Computed values

When a TlAgZnGeS₄(301) slab (I4̄, no. 82) is calculated with r2SCAN+rVV10, the γ_surf is 0.40 J/m2.
We ran r2SCAN+D4 on LiHTeO₄ (Pc, no. 7) and found that its shear modulus G is 22 GPa and its E is 57 GPa.
We ran r2SCAN meta-GGA on Vac_N[0] in YHgHf₂N₂ (P6₃/mmc, no. 194) and found that its net magnetic moment of the vacancy supercell relative to the pristine supercell is 0.00 μB.
We ran r2SCAN meta-GGA on Ti₁₂O₂₃(O₂) (Cm, no. 8) and found that its density is 3.92 g/cm^3, its formation energy ΔEcp relative to the most competing phases is 38 meV per atom and its E_coh is 6.64 eV per atom.